Calculated properties

According to r²SCAN, CdPd3O4 [Pm-3n] has a bulk modulus of 193 GPa. According to r²SCAN+rVV10 shifted to the HSE06 gap, C6H9Br2IN2 [P-1] has a refractive index (589 nm, 23° from c) of 1.84, a n(589 nm) at 10° from the a axis of 1.93 and an index of refraction at 19° to the b-axis for a wavelength of 589 nm of 2.48. At the r²SCAN level, Ti4Cr3Mn5 [Amm2] shows a computed energy gap of 0.0 eV. At the r²SCAN level, rhombohedral Bi2 Ni3 Se2 [R-3m] shows a DOS at E_F with SOC of 0.54 per eV per atom.